At the r2SCAN meta-GGA level, Hg₂Zn₃S₂Te₃ in R3m (-3% uniaxial strain along [1-100]) shows a V/N of 27.2 Å³ per atom. At the r2SCAN meta-GGA level, Rh3CuAl4 in P4/mmm shows a mean density of states in a window of roughly ±0.2 eV centred on EF of 0.214 states/eV per atom, a Voigt–Reuss–Hill shear modulus of 104.8 GPa, an E_Hill of 265.9 GPa, a c11 of 319.8 GPa, a c12 of 127.4 GPa and a c13 of 137.3 GPa. According to r2SCAN+D3(BJ), C₂₈H₃₀O₂S₂ in P1̄ (remark: without LO-TO splitting) has a highest phonon wavenumber at q = 0 (without LO–TO splitting) of 3193 cm^-1. According to DFT (PBEsol), Sr4CaZn in P4/mmm has a lowest Γ-point phonon frequency excluding acoustic modes (imaginary reported as negative) of 38.94 cm^-1. At the DFT (PBEsol) level, NaBaP in F4̄3m (remark: without LO-TO splitting) shows a highest phonon wavenumber at q = 0 (without LO–TO splitting) of 194 cm^-1. According to HSE06 hybrid DFT, BaNiF₆ in R3̄m (+3% biaxial strain in the (0001) plane) has an a-axis length of 7.588 angstrom, a lattice constant c of 6.909 angstrom, a crystallographic density Dx of 4.482 g/cc, a mean nearest-neighbour distance of 1.904 angstrom, a minimum distance from Ba to its nearest neighbors of 2.794 angstrom and a first-shell Ba bond distance (max.) of 2.953 angstrom. According to DFT-LDA, LaYBi2 in P4/mmm has a formation energy per atom of -1.01 eV/atom. At the HSE06+D3 level, GeH4 in I-43m (remark: doubtful: two programs disagree under rev-vdW-DF2) shows a V/N of 15.7 Å³ per atom. At the r2SCAN meta-GGA level, LaSn in Cmcm shows a calculated Eg of 0.00 eV. At the DFT (PBEsol) level, MoIr3Ni2 in C2/m shows a ΘD (elastic) of 435.4 K. At the DD-r2SCANH+SOC level, W₂S₃Se in R3m (-2.4% biaxial strain in the (0001) plane) shows a calculated Eg of 1.33 eV. At the SevenNet-l3i5 (machine-learned potential) level, MnZn₂ in Pmn2₁ shows a Voigt–Reuss–Hill shear modulus of 26.74 GPa, an E_Hill of 73.19 GPa, a Poisson's ratio (Hill) of 0.369, a vL (polycrystal) of 4.201 km/s, a shear sound speed (polycrystalline) of 1.915 km/s and a ΘD (elastic) of 266.0 K.